{"compound": "initial complex formed between PtF₆ and HBr in the gas phase before protolytic cleavage to PtBrF₅ and HF", "system": "triplet", "method": "ωB97X-D3(BJ)", "H-F distance (bond that the reaction forms) [Å]": 2.46, "H-F Mayer bond order (bond that the reaction forms)": 0.00}
{"compound": "product complex of WF₆ + CH₃C(O)OH → W(CH₃C(O)O)F₅ + HF (gas-phase protolysis)", "system": "singlet", "method": "ωB97X-D3(BJ)", "H-F distance (bond that the reaction forms) [Å]": 0.94, "H-F Mayer bond order (bond that the reaction forms)": 0.94}
{"compound": "initial complex formed between Al(CH₃O)F₂ and CH₃OH in the gas phase before protolytic cleavage to Al(CH₃O)₂F and HF", "system": "singlet", "method": "ωB97X-D3(BJ)", "H-F distance (bond that the reaction forms) [Å]": 3.30, "H-F Mayer bond order (bond that the reaction forms)": 0.00}
{"compound": "the transition state of the gas-phase protolysis GaF3 + CH3C(O)OH → Ga(CH3C(O)O)F2 + HF", "system": "singlet path", "method": "ωB97X-D3(BJ)", "H-F distance (forming bond) [Å]": 0.96, "H-F Mayer bond order (forming bond)": 0.87}
{"compound": "gas-phase protonolysis TS for Ta(OH)₂F₃ + H₂O → Ta(OH)₃F₂ + HF", "system": "singlet path", "method": "ωB97X-D3(BJ)", "H-F distance (forming bond) [Å]": 0.94, "H-F Mayer bond order (forming bond)": 0.92}
{"compound": "initial complex formed between RuF₅ and HCl in the gas phase before protolytic cleavage to RuClF₄ and HF", "system": "quartet", "method": "ωB97X-D3(BJ)", "H-F distance (bond that the reaction forms) [Å]": 2.45, "H-F Mayer bond order (bond that the reaction forms)": 0.00}
{"compound": "initial complex formed between Ta(CH₃O)₂F₃ and CH₃OH in the gas phase before protolytic cleavage to Ta(CH₃O)₃F₂ and HF", "system": "singlet", "method": "ωB97X-D3(BJ)", "H-F distance (bond that the reaction forms) [Å]": 2.22, "H-F Mayer bond order (bond that the reaction forms)": 0.00}
{"compound": "initial complex formed between MoO₂F₂ and H₂O₂ in the gas phase before protolytic cleavage to MoO₂(OOH)F and HF", "system": "singlet", "method": "ωB97X-D3(BJ)", "H-F distance (bond that the reaction forms) [Å]": 2.35, "H-F Mayer bond order (bond that the reaction forms)": 0.00}